Computed values

crystal  space group  system  method  theoretical smallest direct gap [eV]
triclinic C8H7BrO2  #2  +2% biaxial strain in the (001) plane  HSE06+D3(BJ)  3.476